Simulation summary

crystal, symmetry, case, functional, remark, result
Lu2PtAg, P4/mmm, -, LDA (VWN), -, density of electronic states g(E) within roughly 0.2 eV on either side of the Fermi level 0.574 states/eV per atom; ⟨v_F⟩ 6.368 10⁵ m/s
monoclinic HfCs2Cl4Br2, C2/m, +2% biaxial strain parallel to (100), optB88-vdW, -, volume 33 Å^3/atom
LiAg3O2, Amm2, -, r2SCAN, doubtful: the cell and its end members may not have kept one structure, "E_mix (ref. Li2O and Ag2O, both P42/mnm) -28.49 meV per atom"
trigonal NaHgBiF6 (sodium mercury bismuth fluoride), P3, -, r2SCAN, without LO-TO splitting, highest-frequency Γ mode without LO–TO splitting 405 cm-1
Ti2TaW5, C2/m, -, PBEsol, -, formation enthalpy -0.1 eV atom⁻¹
Pb2Sn2SeTe3, R3m, -0.5% biaxial strain in the (0001) plane, HSE06, without LO-TO splitting, highest-frequency Γ mode without LO–TO splitting 144 cm-1
CuS, P63mc, -, OFR2, -, density of electronic states g(E) within roughly 0.4 eV on either side of the Fermi level 0.784 states/eV per atom
Ba2ZrPbO6, Fm-3m, -1% uniaxial strain along [111], HSE06+BSE, -, n_BSE(589 nm) 2.221